| crystal | space group | theory | remark | enthalpy of formation [eV atom⁻¹] |
|---|---|---|---|---|
| MoTe4W | P-6m2 | r²SCAN | doubtful: it includes the strain energy of another functional's geometry | -0.21 |
| B4C2Fe3Pr2 | C2/c | PBE | - | -0.10 |
| MnTe2Zn | P-6m2 | MACE-MPA-0 (machine-learned potential) | - | -0.18 |
| CuPt7 | Fm-3m | PBEsol | - | -0.07 |